Formula & Space group & Case & observed & Theory & Remark & Surface energy [J/m²] \\
\hline
AlNb$_2$N$_3$ & #12 & (1 0 0) face, slab thickness = 14.0 Å & - & GGA-PBEsol & - & 2.91 \\
orthorhombic strontium stannate & #62 & (1 0 0) face, slab thickness = 11.6 Å & - & MACE-MPA-0+D3(BJ) (machine-learned potential) & - & 1.48 \\
Fe3CoB2 & Fmm2 & (110) surface, 8.8 Å film & - & PET-OMat-S (machine-learned potential) & - & 2.71 \\
SnAuCu & #139 & (0 0 1) face, slab thickness = 6.4 Å & - & PET-OMat-S (machine-learned potential) & - & 0.56 \\
SnOS & #198 & (0 0 1) face, slab thickness = 8.6 Å & - & DFT-LDA & - & 0.81 \\
gold (Au) & #225 & (1 1 1) face, slab thickness = 7.1 Å & Au (Fm-3m): mean surface energy 1.41 J/m² (near melting point) & DFT-LDA & doubtful: it includes the strain energy of another functional's geometry & 1.17 \\
GaIn$_2$P$_3$ & #44 & (1 0 0) face, slab thickness = 8.0 Å & - & DFT-LDA & - & 0.81 \\
C49 titanium disilicide & #63 & (0 0 1) face, slab thickness = 7.2 Å & - & GGA-PBE & - & 1.60 \\